With r2SCAN+rVV10, we obtain for the reaction HCOOH → O2CH* + H* (by O-H scission) on bare W(110) (1.13 nm² cell) an O–H separation at the saddle point for the bond that breaks of 1.25 angstrom and a lower bound for the imaginary normal-mode frequency of the first-order saddle point of 1370 cm⁻¹.

Calculations on the (401) twin boundary in β-Ga2O3 with r2SCAN yield a distance from the center of the largest interstitial hole to the nearest nucleus of 2.29 angstrom.

Calculations on an inhibitor layer of bis(dimethylamino)dimethylsilane (bound by SiMe2(NMe2)2 + H* → SiC4H12N* + C2H7N) on β-Si$_{3}$N$_{4}$(0001) with surface group densities of 6.0 nm⁻² (OH) and 6.0 nm⁻² (NH) (1.50 nm² cell) with HSE06-D3(BJ)//r2SCAN+rVV10 (remark: r2SCAN+rVV10 missed its lab check on layers' densities and losses; the slab has a lower form) yield a reaction energy per added molecule from 0 to 0.7 per nm² of -1.25 eV, a reaction energy per added molecule from 0.7 to 1.3 per nm² of -1.19 eV, a reaction energy per added molecule from 1.3 to 2 per nm² of -1.23 eV and a reaction energy per added molecule from 2 to 2.7 per nm² of 0.17 eV.

Calculations on a free-standing 0.8 nm diameter [2-1-10] nanowire of Ru (P63/mmc) (10 atoms per repeat) with PBEsol on rescaled r2SCAN geometries (remark: functionals differ widely on its moments) yield a Fermi-level DOS per atom of 1.54 states/(eV atom).